Computed values

crystal; symmetry; method; calculated band gap E_g [eV]
NaZnAsO4 (sodium zinc arsenate); I-4, #82; HSE; 5.04